## Zn6Se5Te (Cm, no. 8), neutral Zn vacancy (VZn) (site 5 of 6), 36-atom cell, from the pure elements
DFT (r2SCAN) results
energy of formation: 3.4 eV